TaWO4 (Cm), sheet, 2 layers | HISS (remark: doubtful) | E<sub>vac</sub> − E<sub>F</sub> 7.83 eV
Ba2PdSn3 (Fmmm), neutral Ba vacancy (next to 4 Pd and 8 Sn), 24-atom cell, from the pure elements | r2SCAN meta-GGA | energy of formation 3.66 eV
FeAsSe (P21/c), (100) surface, 10.7 Å film | r2SCAN meta-GGA | surface energy 1.05 J/m^2
hexagonal zirconium monoxide, Sc on the Zr site (ScZr) (6-fold site), 16.7% Sc | vdW-DF3-opt1 | DOS within ~0.4 eV of E<sub>F</sub> 0.295 states/eV per atom
La<sub>4</sub>PdPSeS (#10) | HISS | DOS within ~0.4 eV of E<sub>F</sub> 0.462 states/eV per atom | Voigt–Reuss–Hill shear modulus 35.94 GPa | Hill-averaged Young's modulus 92.88 GPa | energy of mixing ΔE<sub>mix</sub> (reference states: La<sub>4</sub>PdPS<sub>2</sub> and La<sub>4</sub>PdPSe<sub>2</sub>, both in space group P2/m) -0.495 meV/atom | Voigt-Reuss-Hill Poisson ratio ν<sub>VRH</sub> 0.292 | longitudinal wave speed c<sub>L</sub> in a polycrystal 4.489 km s⁻¹
barium terbium niobium oxide (Ba<sub>2</sub>TbNbO<sub>6</sub>) (#87), (100) surface, 11.9 Å film | HSE06 hybrid DFT | electron affinity 2.05 eV
calcium antimonide (CaSb) (#194), (10-10) surface, 16.4 Å film | HISS | electron affinity 3.04 eV
Cr-Ga-Al compound CrGaAl<sub>2</sub> (#139), neutral Cr-on-Ga antisite defect (CrGa), 32-atom cell | DFT-LDA | DOS within ~0.4 eV of E<sub>F</sub> 0.469 states/eV per atom | spin polarisation near the Fermi level 11.07 % | cell spin magnetic moment 3.006 μB | maximum spin magnetic moment on a single atom 2.960 μB
Mn-Al compound MnAl<sub>6</sub> (#63), Au on the Mn site (AuMn), 1 in 4 | HSE06 hybrid DFT | energy of substitution -0.65 eV
Ca-Zn-Al compound Ca<sub>5</sub>Zn<sub>2</sub>Al (#69), neutral missing Al atom (VAl), 32-atom cell, from the pure elements | DFT (PBEsol) | energy of formation 0.91 eV
ordered Hf<sub>0.5</sub>Ti<sub>0.5</sub>Ni (#11) | r²SCAN+rVV10 | E<sub>f</sub> -0.45 eV/atom
PdSe2O5 (C2/c), In substituting for Se, 1 in 8 | r²SCAN+rVV10 | calculated largest gap near E<sub>F</sub> 0.641 eV | calculated highest occupied to lowest unoccupied eigenvalue gap 0.177 eV
scandium zirconium sulfide (Sc<sub>2</sub>ZrS<sub>3</sub>) (#194), Mo on the Zr site (MoZr), 1 in 6 | N12 (remark: doubtful: it includes the strain energy of another functional's geometry) | energy of substitution 3.24 eV
MgLa2Y (P4mm) | SevenNet-0 (machine-learned potential) | Voigt–Reuss–Hill shear modulus 4.37 GPa | Hill-averaged Young's modulus 12.53 GPa | single-crystal elastic constant C11 34.76 GPa | single-crystal elastic constant C12 29.58 GPa | single-crystal elastic constant C13 29.84 GPa | single-crystal elastic constant C33 35.46 GPa
Al<sub>3</sub>NP<sub>2</sub> (#156), neutral P-on-Al antisite defect (PAl) (site 1 of 6), 48-atom cell | TM (remark: doubtful) | cell spin magnetic moment 0.125 μB | maximum spin magnetic moment on a single atom 0.026 μB
CoTeMoO<sub>6</sub> (#18), two-dimensional crystal, 2 layers | rVV10 (remark: not the ground state) | cleavage energy 0.59 J/m^2
Hf-Mo-Ga compound HfMo<sub>2</sub>Ga<sub>2</sub>, (100) thin film, about 10 Å thick (on the ordered crystal's own axes), with Sn for the outermost Ga | r2SCAN meta-GGA | DOS within ~0.2 eV of E<sub>F</sub> 0.666 states/eV per atom
Ag2SbS3 (Imm2), (100) surface, 9.2 Å film | DFT (PBEsol) | calculated smallest valence-to-conduction band gap at the same k-point 0.818 eV
MnAgIn2Se4 (I-42m), neutral Ag-on-In antisite, 32-atom cell, from the pure elements | DFT (PBEsol) | energy of formation -0.16 eV
Hf<sub>2</sub>Pt<sub>3</sub>S<sub>7</sub>Se<sub>3</sub> (#8), two-dimensional crystal, 2 layers | HSE06+D3(BJ) (remark: doubtful) | electron affinity 4.55 eV
HfRhAs (P-62m), (10-10) surface, 5.7 Å film | r2SCAN meta-GGA | mean NN distance 2.593 Å | film thickness (nucleus to nucleus) 4.232 Å | minimum interatomic distance 2.476 Å
Ba2PtSi (R3m), neutral Pt vacancy, 28-atom cell, from the pure elements | PET-MAD-S 1.6 (machine-learned potential) | energy of formation 2.70 eV
Cd3Hg2Se5 (Cm) | HSE06 hybrid DFT | calculated largest gap near E<sub>F</sub> 0.768 eV | calculated highest occupied to lowest unoccupied eigenvalue gap 0.768 eV
calcium iridium silicide (Ca<sub>3</sub>Ir<sub>2</sub>Si<sub>4</sub>) (#12), Sr on the Ca site (SrCa) (8-fold site), 1 in 9 | HSE06 hybrid DFT | energy of substitution 0.03 eV